Computed values

LDA run on diamond cubic Si (#227) finished: incompressibility = 97 GPa [measured: bulk modulus 98.8 GPa (300 K)]